Calculated properties

monoclinic zirconium dioxide, Y_Zr, charge 0, spin 1/2, about C1 symmetry, nucleus: Zr with 7 O at 2.05 to 2.25 Å, 2.17 Å from the atom with the most spin by DD-PBE0 on HSE06 geometries (remark: a lower, rearranged state exists) => quadrupolar coupling constant of ⁹¹Zr 17.1 MHz, Voronoi spin population of the atom -0.015 electrons
ordered Hf0.5Zr0.5O2 [Pc, no. 7], (Ta_Hf–V_O) defect complex, polar orthorhombic phase, Hf and Zr in alternate (001) planes, charge 0, spin 1/2, on the O site with 2 Hf and 2 Zr at a mean 2.19 Å, about C1 symmetry, nucleus: Zr with 6 O at 2.07 to 2.21 Å, 3.32 Å from the atom with the most spin by HSE06 hybrid DFT (remark: not checked against measurements) => quadrupolar coupling constant of ⁹¹Zr -40.5 MHz, EFG asymmetry parameter η 0.24
zircon-type ZrSiO4, (La_Zr–V_O) defect complex, charge +2, spin 1/2, about C1 symmetry, nucleus: Zr with 8 O at 2.05 to 2.31 Å, 2.12 Å from the atom with the most spin by DD-PBE0 on HSE06 geometries (remark: the defect's images may have set the spin's place) => quadrupolar coupling constant of ⁹¹Zr -21.9 MHz, Voronoi spin population of the atom -0.014 electrons
α-aluminum oxide [R-3c, no. 167], (Y_Al–Zr_Al) defect complex, charge -1, spin 1, about C1 symmetry, nucleus: Zr with 6 O at 2.09 to 2.22 Å, part of the defect and with the most spin by DD-PBE0 on HSE06 geometries (remark: not checked against measurements; the sign means little, as η is near 1) => quadrupolar coupling constant of ⁹¹Zr -26.8 MHz